Relaxed structures from a DFT study of the reaction O-H* + SiH2Cl2 → O-SiH2Cl* + HCl (first ligand exchange) on hydroxylated β-Ga2O3(010), with 5.8 terminal OH and 5.8 bridging OH per nm²

They can include metastable forms, forms that only their symmetry keeps from distorting, and reference structures, such as a clean host or a free molecule. Many lattices were held, and may come from another functional. Learned potentials proposed many of the starting structures, and made any amorphous part.

A slab (2 Cl, 48 Ga, 34 H, 88 O and 1 Si atoms), relaxed in r2SCAN+rVV10 with the first 64 atoms held:
173
Lattice="11.595 0 0 -2.9132 11.8541 0 0 0 27.5" pbc="T T F"
H 0.086 2.013 6
H 5.876 2.017 6.003
H 3.481 5.823 6.08
H 9.279 5.826 6.08
H 0.776 6.104 6.14
H 6.575 6.106 6.142
H 3.143 9.469 6.338
H 8.938 9.467 6.337
O 2.661 6.245 6.365
O 8.458 6.245 6.366
O -0.102 5.953 6.536
O 5.697 5.956 6.537
O 2.764 10.25 6.752
O 8.56 10.249 6.75
O -0.211 1.915 6.909
O 5.583 1.913 6.912
H -0.789 7.461 7.334
H 5.008 7.463 7.335
H 4.661 0.448 7.402
H 10.461 0.448 7.402
H -1.98 11.414 7.382
H 3.818 11.414 7.382
H 4.384 3.201 7.571
H 10.173 3.206 7.567
Ga 0.117 4.928 8.009
Ga 5.914 4.929 8.009
Ga 2.827 6.977 7.999
Ga 8.624 6.977 8
O 1.466 0.061 8.066
O 7.263 0.061 8.067
O -1.32 7.886 8.054
O 4.477 7.888 8.054
O 1.3 11.826 8.139
O 7.098 11.827 8.137
O 1.547 3.789 8.156
O 7.344 3.789 8.156
O 4.306 3.982 8.152
O 10.102 3.982 8.155
O 1.374 8.075 8.207
O 7.172 8.075 8.207
Ga 1.709 9.922 8.244
Ga 7.506 9.922 8.243
Ga 1.116 1.959 8.26
Ga 6.912 1.959 8.261
Ga 2.921 4.041 9.534
Ga 8.717 4.042 9.535
Ga 4.236 1.048 9.645
Ga 10.034 1.049 9.644
O 2.686 2.036 9.598
O 8.483 2.036 9.598
O 0.06 5.902 9.586
O 5.857 5.903 9.587
O 2.857 5.961 9.554
O 8.654 5.961 9.555
Ga -0.029 7.827 9.558
Ga 5.768 7.827 9.558
O 0.17 9.835 9.603
O 5.967 9.835 9.604
Ga -1.381 10.825 9.586
Ga 4.416 10.825 9.586
O 2.834 9.941 9.747
O 8.632 9.941 9.747
O 0.026 1.931 9.768
O 5.823 1.93 9.769
O -1.294 7.888 11.047
O 4.504 7.89 11.047
O 1.545 3.847 11.138
O 7.343 3.849 11.14
O 4.152 3.968 11.052
O 9.948 3.971 11.056
Ga -0.036 4.838 11.075
Ga 5.761 4.837 11.075
Ga 2.899 7.003 11.079
Ga 8.695 7.002 11.082
O 1.328 8.013 11.147
O 7.125 8.015 11.145
O 4.278 0.047 11.195
O 10.074 0.05 11.197
Ga 1.326 1.87 11.228
Ga 7.124 1.871 11.23
Ga 1.554 9.99 11.224
Ga 7.352 9.992 11.222
O -1.4 11.814 11.165
O 4.395 11.815 11.164
Ga 2.986 4.039 12.573
Ga 8.783 4.041 12.578
O 0.051 5.904 12.58
O 5.846 5.904 12.58
O 2.819 5.958 12.603
O 8.613 5.959 12.607
Ga -0.127 7.822 12.58
Ga 5.672 7.822 12.578
Ga 4.355 1.064 12.743
O 2.772 2.057 12.674
O 8.569 2.059 12.678
O 0.098 9.8 12.665
O 5.895 9.804 12.664
Ga -1.473 10.814 12.728
Ga 4.322 10.814 12.725
Ga 10.15 1.061 12.751
O 0.17 1.93 12.757
O 5.969 1.935 12.759
O 2.712 9.931 12.765
O 8.509 9.935 12.762
O 4.3 3.997 14.015
O 10.091 4.003 14.022
O -1.411 7.849 14.041
O 4.381 7.855 14.035
Ga 0.085 4.892 14.103
Ga 5.883 4.898 14.107
O 1.648 3.913 14.181
O 7.44 3.91 14.197
Ga 2.803 6.95 14.156
Ga 8.598 6.957 14.159
O 1.249 7.944 14.188
O 7.037 7.943 14.177
O 4.265 0.031 14.268
O 10.064 0.033 14.282
Ga 1.412 1.9 14.275
Ga 7.209 1.899 14.281
Ga 1.455 9.957 14.262
Ga 7.244 9.957 14.254
O -1.437 11.828 14.287
O 4.359 11.83 14.278
Ga 3.219 3.998 15.537
Ga 9.014 3.999 15.548
O 0.115 5.943 15.639
O 5.911 5.957 15.639
Ga -0.291 7.842 15.557
Ga 5.492 7.849 15.555
O 0.048 9.692 15.614
O 5.843 9.693 15.619
O 5.831 1.948 15.695
O 0.023 1.987 15.659
O 2.778 2.17 15.671
O 8.58 2.166 15.675
O 2.864 5.885 15.704
O 8.658 5.894 15.709
Ga 4.208 1.019 15.84
O 2.742 9.913 15.798
O 8.536 9.869 15.764
Ga -1.41 10.79 15.83
Ga 4.4 10.814 15.835
Ga 10.016 1.025 15.857
H 5.721 2.766 16.227
H -0.028 2.759 16.254
H -0.348 5.448 16.362
H 5.46 5.459 16.367
H 3.401 6.405 16.385
H 9.197 6.41 16.387
H 2.201 10.349 16.507
H 8.008 10.305 16.48
O 4.58 4.048 16.864
O 10.346 4.052 16.904
O 4.407 7.518 17.037
O -1.358 7.509 17.051
O 1.443 11.809 17.3
O 7.387 11.84 17.316
H -1.757 8.292 17.443
H 3.966 8.296 17.394
O 4.668 11.593 17.439
O -1.269 11.506 17.482
H 0.536 11.639 17.628
H 6.905 0.385 17.673
H 6.505 11.67 17.702
H 0.801 0.037 17.763
H 4.341 3.879 17.781
H 10.043 4.058 17.817
Cl 5.91 2.117 19.349
H 3.399 0.734 19.761
Cl 2.668 10.724 20.197
Si 4.754 0.721 20.328
H 4.768 1.119 21.747

A slab (2 Cl, 48 Ga, 34 H, 88 O and 1 Si atoms), relaxed in r2SCAN+rVV10 with the first 64 atoms held:
173
Lattice="11.595 0 0 -2.9132 11.8541 0 0 0 27.5" pbc="T T F"
H 0.086 2.013 6
H 5.876 2.017 6.003
H 3.481 5.823 6.08
H 9.279 5.826 6.08
H 0.776 6.104 6.14
H 6.575 6.106 6.142
H 3.143 9.469 6.338
H 8.938 9.467 6.337
O 2.661 6.245 6.365
O 8.458 6.245 6.366
O -0.102 5.953 6.536
O 5.697 5.956 6.537
O 2.764 10.25 6.752
O 8.56 10.249 6.751
O -0.211 1.915 6.909
O 5.583 1.913 6.912
H -0.789 7.461 7.334
H 5.008 7.463 7.335
H 4.661 0.448 7.402
H 10.461 0.448 7.402
H -1.98 11.414 7.382
H 3.818 11.414 7.382
H 4.384 3.201 7.571
H 10.173 3.206 7.567
Ga 0.117 4.928 8.009
Ga 5.914 4.929 8.009
Ga 2.827 6.977 7.999
Ga 8.624 6.977 8
O 1.466 0.061 8.066
O 7.263 0.061 8.067
O -1.32 7.886 8.054
O 4.477 7.888 8.054
O 1.3 11.826 8.139
O 7.098 11.827 8.137
O 1.547 3.789 8.156
O 7.344 3.789 8.156
O 4.306 3.982 8.152
O 10.102 3.982 8.155
O 1.374 8.075 8.207
O 7.172 8.075 8.207
Ga 1.709 9.922 8.244
Ga 7.506 9.922 8.243
Ga 1.116 1.959 8.26
Ga 6.912 1.959 8.261
Ga 2.921 4.041 9.534
Ga 8.717 4.042 9.535
Ga 4.236 1.048 9.645
Ga 10.034 1.049 9.644
O 2.686 2.036 9.598
O 8.483 2.036 9.598
O 0.06 5.902 9.586
O 5.857 5.903 9.587
O 2.857 5.961 9.554
O 8.654 5.961 9.555
Ga -0.029 7.827 9.558
Ga 5.768 7.827 9.558
O 0.17 9.835 9.603
O 5.967 9.835 9.604
Ga -1.381 10.825 9.586
Ga 4.416 10.825 9.586
O 2.834 9.941 9.747
O 8.632 9.941 9.747
O 0.026 1.931 9.768
O 5.823 1.93 9.769
O 4.153 3.962 11.05
O 7.347 3.841 11.141
O 1.544 3.851 11.133
O 9.951 3.97 11.053
Ga -0.036 4.846 11.082
Ga 5.763 4.83 11.069
Ga 2.901 7.011 11.078
Ga 8.708 7.003 11.082
O -1.282 7.889 11.069
O 4.513 7.891 11.051
O 7.132 8.012 11.145
O 4.275 0.047 11.194
O 10.072 0.045 11.203
Ga 1.32 1.875 11.221
Ga 7.129 1.867 11.226
O 1.328 8.013 11.151
Ga 1.544 9.984 11.217
Ga 7.353 9.988 11.222
O -1.401 11.82 11.157
O 4.4 11.813 11.161
Ga 2.982 4.048 12.567
Ga 8.788 4.034 12.574
O 0.062 5.906 12.588
O 5.859 5.891 12.574
O 2.837 5.963 12.6
O 8.634 5.958 12.604
Ga -0.122 7.824 12.633
Ga 5.693 7.806 12.58
Ga 4.346 1.075 12.732
O 0.152 1.931 12.741
O 8.574 2.04 12.683
O 2.762 2.062 12.665
O 0.099 9.81 12.661
O 5.904 9.794 12.676
Ga -1.474 10.814 12.708
Ga 4.326 10.798 12.71
Ga 10.148 1.034 12.773
O 5.966 1.929 12.755
O 2.71 9.936 12.751
O 8.51 9.936 12.758
O 4.304 3.966 14.006
O 10.085 3.994 14.019
O 4.414 7.833 14.039
Ga 0.064 4.917 14.124
Ga 5.883 4.883 14.096
O -1.323 7.819 14.137
Ga 1.39 1.937 14.248
O 1.636 3.933 14.165
O 7.43 3.882 14.181
Ga 2.818 6.958 14.154
Ga 8.67 6.96 14.153
O 7.075 7.917 14.182
O 1.278 7.958 14.203
Ga 1.46 9.966 14.245
O 1.453 0.009 14.256
O 4.272 0.046 14.269
O 10.078 0.004 14.333
Ga 7.205 1.886 14.265
Ga 7.249 9.914 14.27
O 4.362 11.817 14.259
Ga 3.211 3.996 15.523
Ga 8.998 3.988 15.537
O 0.004 2.028 15.618
O 2.75 2.169 15.649
O 5.914 5.923 15.63
Ga 5.509 7.816 15.568
O 5.872 9.655 15.645
O 0.067 9.776 15.571
O 5.853 1.901 15.75
O 8.562 2.156 15.673
O 0.045 5.912 15.681
O 2.872 5.866 15.682
O 8.623 5.857 15.68
O 8.592 9.828 15.686
O 2.808 9.94 15.713
Ga -1.419 10.767 15.728
Ga 4.197 1.039 15.811
Ga -0.147 7.865 15.756
Ga 4.458 10.81 15.814
Ga 10.012 1.042 15.869
H -0.074 2.811 16.2
H 8.789 8.994 16.191
H 5.706 2.738 16.254
H -0.36 5.399 16.42
H 5.455 5.436 16.357
H 3.368 6.376 16.397
H 9.105 6.396 16.37
H 2.41 9.486 16.488
O 4.58 3.992 16.848
O -1.755 7.815 16.845
O 10.291 4.028 16.932
O 4.468 7.435 17.061
H 7.375 0.779 17.294
O 4.872 11.758 17.296
O 3.891 0.246 17.421
O -1.686 11.538 17.426
O 10.491 0.429 17.53
H 4.028 8.142 17.543
H 0.213 0.039 17.569
Cl 1.28 7.983 17.63
H 1.956 0.275 17.686
H 10.002 3.759 17.809
H 4.335 3.864 17.77
H -1.517 7.924 17.772
H 6.849 11.754 17.89
H 2.735 10.752 18.768
Si 1.739 11.834 18.817
Cl 5.69 1.7 19.361
H 0.729 11.618 19.872

A slab (2 Cl, 48 Ga, 34 H, 88 O and 1 Si atoms), relaxed in r2SCAN+rVV10 with the first 64 atoms held:
173
Lattice="11.595 0 0 -2.9132 11.8541 0 0 0 27.5" pbc="T T F"
H 0.086 2.013 6
H 5.876 2.017 6.003
H 3.481 5.823 6.08
H 9.279 5.826 6.08
H 0.776 6.104 6.14
H 6.575 6.106 6.142
H 3.143 9.469 6.338
H 8.938 9.467 6.337
O 2.661 6.245 6.365
O 8.458 6.245 6.366
O -0.102 5.953 6.536
O 5.697 5.956 6.537
O 2.764 10.25 6.752
O 8.56 10.249 6.751
O -0.211 1.915 6.909
O 5.583 1.913 6.912
H -0.789 7.461 7.334
H 5.008 7.463 7.335
H 4.661 0.448 7.402
H 10.461 0.448 7.402
H -1.98 11.414 7.382
H 3.818 11.414 7.382
H 4.384 3.201 7.571
H 10.173 3.206 7.567
Ga 0.117 4.928 8.009
Ga 5.914 4.929 8.009
Ga 2.827 6.977 7.999
Ga 8.624 6.977 8
O 1.466 0.061 8.066
O 7.263 0.061 8.067
O -1.32 7.886 8.054
O 4.477 7.888 8.054
O 1.3 11.826 8.139
O 7.098 11.827 8.137
O 1.547 3.789 8.156
O 7.344 3.789 8.156
O 4.306 3.982 8.152
O 10.102 3.982 8.155
O 1.374 8.075 8.207
O 7.172 8.075 8.207
Ga 1.709 9.922 8.244
Ga 7.506 9.922 8.243
Ga 1.116 1.959 8.26
Ga 6.912 1.959 8.261
Ga 2.921 4.041 9.534
Ga 8.717 4.042 9.535
Ga 4.236 1.048 9.645
Ga 10.034 1.049 9.644
O 2.686 2.036 9.598
O 8.483 2.036 9.598
O 0.06 5.902 9.586
O 5.857 5.903 9.587
O 2.857 5.961 9.554
O 8.654 5.961 9.555
Ga -0.029 7.827 9.558
Ga 5.768 7.827 9.558
O 0.17 9.835 9.603
O 5.967 9.835 9.604
Ga -1.381 10.825 9.586
Ga 4.416 10.825 9.586
O 2.834 9.941 9.747
O 8.632 9.941 9.747
O 0.026 1.931 9.768
O 5.823 1.93 9.769
O 4.508 7.888 11.049
O 1.546 3.846 11.139
O 7.343 3.848 11.143
O 4.151 3.964 11.053
O 9.946 3.974 11.058
Ga -0.035 4.838 11.076
Ga 5.76 4.834 11.072
Ga 2.901 7.004 11.082
Ga 8.696 6.997 11.088
O -1.293 7.885 11.052
O 1.325 8.008 11.146
O 7.128 8.014 11.143
O 4.275 0.048 11.197
O 10.072 0.049 11.196
Ga 1.325 1.869 11.225
Ga 7.125 1.874 11.23
Ga 1.544 9.985 11.212
Ga 7.352 9.991 11.22
O -1.4 11.814 11.164
O 4.397 11.821 11.159
Ga 2.986 4.041 12.575
Ga 8.785 4.046 12.584
O 0.05 5.898 12.585
O 5.853 5.897 12.575
O 2.82 5.958 12.606
O 8.619 5.964 12.622
Ga -0.132 7.815 12.592
Ga 5.684 7.816 12.581
Ga 4.353 1.065 12.739
Ga 10.147 1.059 12.749
O 2.772 2.054 12.674
O 8.569 2.063 12.679
O 0.098 9.801 12.658
O 5.895 9.805 12.666
O 2.707 9.938 12.736
Ga -1.474 10.814 12.729
Ga 4.319 10.811 12.713
O 0.166 1.931 12.751
O 5.965 1.936 12.768
O 8.51 9.934 12.755
O 4.308 3.986 14.016
O 10.087 4.002 14.029
O 4.397 7.834 14.029
Ga 0.083 4.894 14.114
Ga 5.882 4.908 14.109
O -1.395 7.854 14.066
O 1.648 3.909 14.185
O 7.431 3.905 14.209
Ga 2.806 6.955 14.161
Ga 8.609 6.973 14.175
O 1.245 7.941 14.186
O 7.039 7.943 14.169
Ga 1.454 9.943 14.232
Ga 7.247 9.949 14.248
O 4.287 0.025 14.283
O 10.064 0.031 14.281
Ga 1.403 1.897 14.266
Ga 7.215 1.903 14.277
O -1.428 11.831 14.283
O 4.362 11.839 14.26
Ga 3.214 4.007 15.532
O 0.021 1.996 15.646
Ga 9.018 4 15.56
O 0.119 5.953 15.635
O 5.919 5.966 15.637
Ga -0.267 7.869 15.594
Ga 5.473 7.856 15.57
O 0.059 9.735 15.594
O 5.869 9.689 15.647
O 2.847 9.84 15.604
O 2.786 2.162 15.651
O 8.573 2.163 15.678
O 2.87 5.885 15.705
O 8.66 5.897 15.719
O 8.551 9.845 15.725
Ga 4.203 1.032 15.802
O 5.844 1.917 15.776
Ga -1.418 10.8 15.844
Ga 4.426 10.818 15.812
Ga 10.024 1.028 15.853
H 5.664 2.77 16.247
H -0.007 2.745 16.271
H -0.326 5.475 16.375
H 5.473 5.473 16.367
H 3.408 6.412 16.395
H 9.169 6.405 16.417
H 2.471 9.537 16.481
H 8.015 10.178 16.476
O 4.594 4.014 16.849
O 10.343 4.039 16.913
O 4.395 7.469 17.038
O -1.344 7.522 17.058
H 7.128 0.771 17.242
O 10.257 0.023 17.339
O 4.563 11.732 17.363
O 4.153 0.102 17.468
H 3.936 8.164 17.531
O -1.429 11.585 17.464
H 1.491 10.928 17.58
H -1.438 8.232 17.7
H 6.454 11.715 17.707
H -2.34 11.837 17.695
H 4.29 3.909 17.758
H 10.048 4.05 17.829
Cl 1.805 9.264 18.262
Cl 2.539 2.338 18.876
Si 3.56 0.558 18.992
H -0.138 11.372 19.647
H 4.778 0.902 19.751

A slab (2 Cl, 48 Ga, 34 H, 88 O and 1 Si atoms), relaxed in r2SCAN+rVV10 with the first 64 atoms held:
173
Lattice="11.595 0 0 -2.9132 11.8541 0 0 0 27.5" pbc="T T F"
H 0.086 2.013 6
H 5.876 2.017 6.003
H 3.481 5.823 6.08
H 9.279 5.826 6.08
H 0.776 6.104 6.14
H 6.575 6.106 6.142
H 3.143 9.469 6.338
H 8.938 9.467 6.337
O 2.661 6.245 6.365
O 8.458 6.245 6.366
O -0.102 5.953 6.536
O 5.697 5.956 6.537
O 2.764 10.25 6.752
O 8.56 10.249 6.751
O -0.211 1.915 6.909
O 5.583 1.913 6.912
H -0.789 7.461 7.334
H 5.008 7.463 7.335
H 4.661 0.448 7.402
H 10.461 0.448 7.402
H -1.98 11.414 7.382
H 3.818 11.414 7.382
H 4.384 3.201 7.571
H 10.173 3.206 7.567
Ga 0.117 4.928 8.009
Ga 5.914 4.929 8.009
Ga 2.827 6.977 7.999
Ga 8.624 6.977 8
O 1.466 0.061 8.066
O 7.263 0.061 8.067
O -1.32 7.886 8.054
O 4.477 7.888 8.054
O 1.3 11.826 8.139
O 7.098 11.827 8.137
O 1.547 3.789 8.156
O 7.344 3.789 8.156
O 4.306 3.982 8.152
O 10.102 3.982 8.155
O 1.374 8.075 8.207
O 7.172 8.075 8.207
Ga 1.709 9.922 8.244
Ga 7.506 9.922 8.243
Ga 1.116 1.959 8.26
Ga 6.912 1.959 8.261
Ga 2.921 4.041 9.534
Ga 8.717 4.042 9.535
Ga 4.236 1.048 9.645
Ga 10.034 1.049 9.644
O 2.686 2.036 9.598
O 8.483 2.036 9.598
O 0.06 5.902 9.586
O 5.857 5.903 9.587
O 2.857 5.961 9.554
O 8.654 5.961 9.555
Ga -0.029 7.827 9.558
Ga 5.768 7.827 9.558
O 0.17 9.835 9.603
O 5.967 9.835 9.604
Ga -1.381 10.825 9.586
Ga 4.416 10.825 9.586
O 2.834 9.941 9.747
O 8.632 9.941 9.747
O 0.026 1.931 9.768
O 5.823 1.93 9.769
O -1.292 7.888 11.05
O 4.507 7.891 11.047
O 1.546 3.847 11.137
O 7.343 3.845 11.142
O 4.15 3.968 11.053
O 9.947 3.971 11.057
Ga -0.036 4.837 11.076
Ga 5.761 4.834 11.072
Ga 2.901 7.005 11.08
Ga 8.697 7 11.084
O 1.327 8.013 11.147
O 7.128 8.015 11.143
O 10.073 0.049 11.196
O 4.277 0.05 11.202
Ga 1.329 1.868 11.224
Ga 7.124 1.871 11.231
Ga 1.55 9.991 11.217
Ga 7.352 9.993 11.22
O -1.399 11.812 11.166
O 4.397 11.817 11.162
Ga 2.985 4.043 12.575
Ga 8.785 4.042 12.584
O 0.049 5.901 12.582
O 5.857 5.9 12.572
O 2.821 5.964 12.605
O 8.621 5.962 12.612
Ga -0.127 7.817 12.584
Ga 5.684 7.818 12.576
Ga 10.15 1.06 12.748
O 2.775 2.052 12.669
O 8.57 2.058 12.678
O 0.1 9.803 12.666
O 5.897 9.804 12.665
Ga -1.474 10.815 12.732
Ga 4.322 10.81 12.719
Ga 4.354 1.058 12.757
O 0.172 1.927 12.753
O 5.968 1.927 12.768
O 2.707 9.939 12.75
O 8.511 9.934 12.754
O 4.305 3.998 14.011
O 10.091 4.002 14.027
O 4.405 7.837 14.034
Ga 0.085 4.895 14.111
Ga 5.887 4.901 14.102
O -1.402 7.859 14.05
O 1.65 3.92 14.175
O 7.44 3.907 14.198
Ga 2.811 6.964 14.156
Ga 8.609 6.963 14.164
O 1.244 7.941 14.188
O 7.045 7.942 14.17
Ga 1.442 9.951 14.242
Ga 7.256 9.955 14.248
O 4.289 0.026 14.306
O 10.071 0.034 14.28
Ga 1.415 1.895 14.262
Ga 7.217 1.901 14.28
O -1.421 11.821 14.293
O 4.362 11.829 14.274
Ga 3.217 4.004 15.531
O 0.033 1.988 15.648
O 2.791 2.169 15.615
Ga 9.022 3.998 15.558
O 0.112 5.95 15.641
O 5.916 5.953 15.633
Ga -0.289 7.857 15.576
Ga 5.509 7.85 15.557
O 0.07 9.716 15.628
O 5.879 9.693 15.639
O 2.844 9.821 15.625
O 5.852 1.934 15.734
O 8.582 2.162 15.673
O 2.866 5.894 15.705
O 8.66 5.896 15.711
O 8.56 9.844 15.729
Ga 4.209 1.035 15.843
Ga 4.433 10.811 15.82
Ga 10.031 1.033 15.853
Ga -1.402 10.806 15.862
H 5.714 2.767 16.24
H 0.049 2.71 16.302
H -0.342 5.456 16.37
H 5.466 5.461 16.363
H 3.385 6.401 16.401
H 9.183 6.411 16.399
H 2.47 9.52 16.473
H 8.02 10.201 16.47
O 4.577 4.027 16.861
O 10.34 4.05 16.917
O 4.445 7.509 17.049
O -1.355 7.513 17.058
O 10.242 0.005 17.326
O 4.558 11.598 17.438
O 4.186 0.273 17.51
H 6.924 0.536 17.489
O -1.432 11.516 17.512
H 4.176 8.242 17.612
H -1.646 8.286 17.552
H 6.441 11.704 17.701
H -2.339 11.788 17.73
H 4.245 3.937 17.762
H 10.037 4.091 17.829
H 1.412 10.513 17.95
Cl 1.648 9.292 18.448
Cl 2.314 2.502 18.766
Si 3.631 0.902 18.915
H 4.794 1.525 19.594
H 0.097 11.732 19.762

A slab (2 Cl, 48 Ga, 34 H, 88 O and 1 Si atoms), relaxed in r2SCAN+rVV10 with the first 64 atoms held:
173
Lattice="11.595 0 0 -2.9132 11.8541 0 0 0 27.5" pbc="T T F"
H 0.086 2.013 6
H 5.876 2.017 6.003
H 3.481 5.823 6.08
H 9.279 5.826 6.08
H 0.776 6.104 6.14
H 6.575 6.106 6.142
H 3.143 9.469 6.338
H 8.938 9.467 6.337
O 2.661 6.245 6.365
O 8.458 6.245 6.366
O -0.102 5.953 6.536
O 5.697 5.956 6.537
O 2.764 10.25 6.752
O 8.56 10.249 6.751
O -0.211 1.915 6.909
O 5.583 1.913 6.912
H -0.789 7.461 7.334
H 5.008 7.463 7.335
H 4.661 0.448 7.402
H 10.461 0.448 7.402
H -1.98 11.414 7.382
H 3.818 11.414 7.382
H 4.384 3.201 7.571
H 10.173 3.206 7.567
Ga 0.117 4.928 8.009
Ga 5.914 4.929 8.009
Ga 2.827 6.977 7.999
Ga 8.624 6.977 8
O 1.466 0.061 8.066
O 7.263 0.061 8.067
O -1.32 7.886 8.054
O 4.477 7.888 8.054
O 1.3 11.826 8.139
O 7.098 11.827 8.137
O 1.547 3.789 8.156
O 7.344 3.789 8.156
O 4.306 3.982 8.152
O 10.102 3.982 8.155
O 1.374 8.075 8.207
O 7.172 8.075 8.207
Ga 1.709 9.922 8.244
Ga 7.506 9.922 8.243
Ga 1.116 1.959 8.26
Ga 6.912 1.959 8.261
Ga 2.921 4.041 9.534
Ga 8.717 4.042 9.535
Ga 4.236 1.048 9.645
Ga 10.034 1.049 9.644
O 2.686 2.036 9.598
O 8.483 2.036 9.598
O 0.06 5.902 9.586
O 5.857 5.903 9.587
O 2.857 5.961 9.554
O 8.654 5.961 9.555
Ga -0.029 7.827 9.558
Ga 5.768 7.827 9.558
O 0.17 9.835 9.603
O 5.967 9.835 9.604
Ga -1.381 10.825 9.586
Ga 4.416 10.825 9.586
O 2.834 9.941 9.747
O 8.632 9.941 9.747
O 0.026 1.931 9.768
O 5.823 1.93 9.769
O -1.294 7.889 11.047
O 4.504 7.89 11.047
O 1.545 3.847 11.14
O 7.342 3.848 11.14
O 4.15 3.969 11.055
O 9.947 3.97 11.055
Ga -0.036 4.836 11.074
Ga 5.76 4.838 11.075
Ga 2.899 7.002 11.081
Ga 8.695 7.003 11.081
O 1.328 8.013 11.146
O 7.125 8.015 11.146
O 4.277 0.047 11.196
O 10.074 0.049 11.196
Ga 1.326 1.87 11.226
Ga 7.124 1.87 11.229
Ga 1.555 9.99 11.223
Ga 7.352 9.992 11.222
O -1.401 11.813 11.165
O 4.395 11.814 11.166
Ga 2.985 4.041 12.579
Ga 8.78 4.041 12.577
O 0.05 5.903 12.579
O 5.845 5.904 12.58
O 2.817 5.96 12.606
O 8.614 5.96 12.606
Ga -0.127 7.822 12.579
Ga 5.671 7.823 12.579
Ga 4.353 1.062 12.746
Ga 10.149 1.063 12.749
O 2.771 2.056 12.675
O 8.568 2.058 12.677
O 0.098 9.8 12.666
O 5.896 9.804 12.664
Ga -1.473 10.814 12.729
Ga 4.322 10.814 12.729
O 0.17 1.931 12.754
O 5.967 1.931 12.757
O 2.712 9.932 12.763
O 8.51 9.934 12.761
O 4.292 3.999 14.021
O 10.09 4.004 14.023
O -1.411 7.85 14.041
O 4.384 7.859 14.038
Ga 0.086 4.891 14.101
Ga 5.876 4.897 14.106
O 1.645 3.909 14.188
O 7.438 3.914 14.19
Ga 2.805 6.955 14.159
Ga 8.598 6.958 14.157
O 1.245 7.942 14.186
O 7.04 7.946 14.177
O 4.265 0.028 14.272
O 10.064 0.031 14.277
Ga 1.415 1.897 14.271
Ga 7.203 1.897 14.28
Ga 1.452 9.956 14.258
Ga 7.247 9.957 14.252
O -1.439 11.827 14.288
O 4.36 11.827 14.287
Ga 9.002 4.001 15.54
O 0.008 1.987 15.646
Ga 3.217 3.997 15.554
O 0.117 5.942 15.637
O 5.915 5.957 15.634
Ga -0.29 7.844 15.555
Ga 5.501 7.85 15.556
O 0.048 9.695 15.62
O 5.849 9.698 15.62
O 5.822 1.966 15.676
O 2.78 2.16 15.673
O 8.575 2.168 15.665
O 2.87 5.892 15.706
O 8.657 5.897 15.708
Ga 4.214 1.016 15.846
Ga 10.002 1.021 15.85
O 2.74 9.89 15.779
O 8.541 9.875 15.768
Ga -1.405 10.801 15.841
Ga 4.394 10.802 15.842
H -0.068 2.782 16.204
H 5.712 2.781 16.214
H -0.356 5.455 16.355
H 5.468 5.46 16.365
H 3.406 6.409 16.389
H 9.199 6.414 16.384
H 2.201 10.316 16.493
H 8.002 10.291 16.484
O 4.596 4.048 16.863
O 10.319 4.05 16.921
O -1.356 7.5 17.048
O 4.427 7.515 17.044
O 1.519 11.821 17.309
O 7.343 11.846 17.321
H 1.57 3.981 17.387
H 4.016 8.292 17.436
H -1.752 8.279 17.453
O -1.277 11.566 17.471
O 4.582 11.551 17.472
H 0.651 11.688 17.73
H 6.467 11.689 17.724
H 0.762 0.008 17.766
H 6.683 0.136 17.755
H 4.329 3.886 17.775
H 9.991 4.198 17.814
H 0.362 2.128 18.495
Si 1.245 3.289 18.652
Cl 3.01 2.682 19.489
Cl 0.347 4.666 19.861
